Computed values

Formula, Space group, Case, Functional, Remark, Result
TiTaCo, Fmmm, -, MACE-MPA-0 (machine-learned potential), -, volume 15.2 Å³ per atom
indium gallium phosphide InGaP₂, Cmmm, "(1,1) superlattice", DFT-HSE06, -, density 4.224 g/cm³; mean distance to the nearest neighbour 2.417 Å; lattice constant a 9.618 Å; lattice constant b 10.05 Å; lattice constant c 4.010 Å; mean distance from In to its 4 nearest neighbours 2.546 Å
rubidium manganese bromide Rb₂MnBr₄, I4/mmm, -, PBEsol+DMFT, not the ground state, largest lasting moment of a d shell in the paramagnet 4.840 μB; largest instantaneous moment of a d shell 4.856 μB
Nb-Mo-Ru-Co compound NbMoRu₂Co₂, P6̄m2, "(1,1) superlattice", MACE-MPA-0 (machine-learned potential), -, bulk modulus 270 GPa